First-principles data

LiNbO3-type zinc tin trioxide | BEEF-vdW | computed energy gap: 1.13 eV; vs experiment: band gap 3.4 eV
C12H16Cl2AuN4O2 in P-1, +1.6% biaxial strain in the (001) plane, other dimensions held | HSE06+D3(BJ) | computed energy gap: 0.00 eV
AgCuCoSn in Pmmm, +3% shear strain between [010] and [100] | HSE06 hybrid DFT | computed energy gap: 0.00 eV
Mg2RuGa in P63/mmc, No. 194 | DFT (PBEsol) | computed energy gap: 0.00 eV
YTiAu6 in P1 | HSE06 hybrid DFT | computed energy gap: 0.00 eV
IrGe4 in P3121 | HISS | computed energy gap: 0.00 eV
NaGdO2 in R-3m, No. 166 | DFT (PBEsol) | computed energy gap: 3.17 eV
BaIrPtO6 in P312, +1% biaxial strain in the (0001) plane | M06-SX | computed energy gap: 1.47 eV